{"compound": "NbSe3", "space_group": "P21/m", "system": "at 600 K", "method": "r²SCAN+rVV10", "frequency below which heat is carried (50%) [cm-1]": 38, "frequency below which heat is carried (90%) [cm-1]": 139}
{"compound": "Pd₃Cs₂Se₄", "space_group": "No. 69", "method": "r²SCAN+SOC", "remark": "The undoped crystal's own electrons and holes change the coefficient by 10 μV/K or more up to 10¹⁸ per cm³ at 900 K, and the second set's often at heavier doping and lower temperature too. Those values hang on the gap, and on giving electrons and holes the same relaxation time. r2SCAN usually makes a gap too narrow. HSE06 gives these bands a gap of 1.80 eV", "undoped Seebeck coefficient (600 K) [μV/K]": -404, "undoped Seebeck coefficient (900 K) [μV/K]": -339}
{"compound": "ordered BeSn₀.₅Si₀.₅As₂", "space_group": "No. 82", "method": "DFT-r2SCAN", "highest phonon frequency [cm-1]": 552, "highest longitudinal phonon frequency at gamma [cm-1]": 552, "mean phonon frequency [cm-1]": 268, "Debye temperature of the mean phonon frequency [K]": 514, "widest phonon gap [cm-1]": 108, "zero point energy [meV/atom]": 49.8}
{"compound": "Zr2Ni2InBi", "space_group": "I-42d", "method": "DFT-r2SCAN", "largest longitudinal e [C/m²]": 0.27, "largest longitudinal d [pC/N]": 2.2, "largest shear d [pC/N]": 3.8, "size of hydrostatic d [pC/N]": 0.0, "largest longitudinal g [mV m/N]": 9.1, "largest thickness coupling k2 [%]": 0.2}